First-principles data

Task: estimate the PBEsol result for the band of the O-H stretch of hydrogen-bonded OH bonded to two Hf (the higher in wavenumber of 2 such; one mode per cell) at the reacting site after the step O-H* + MoOCl4 → O-MoOCl3* + HCl on hydroxylated monoclinic HfO2(-111), with 2.3 terminal OH and 2.3 bridging OH per nm² (1.3 nm² cell) (remark: other bonds also changed, which the equation doesn't show; the product may have lower forms).
Answer: mean length of the stretching bonds 1.015 Å